DFT results

- Mg_In defect near the interface between amorphous HfO2 and the amorphous In3GaZn2O8 beneath it, within a-In3GaZn2O8, 1.1 Å beyond interface 2, first shell of 6 O: HSE (remark: one site in one model; a metastable level; not converged with the cell's size; this method missed its lab check; includes rebonding) vertical level above valence band of amorphous In3GaZn2O8 (charge 0 to -1) 2.70 eV, relaxation energy after the vertical transition (charge 0 to -1) 1.68 eV, mass-weighted displacement ΔQ between the charge states (0/-1) 16.6 amu^½ Å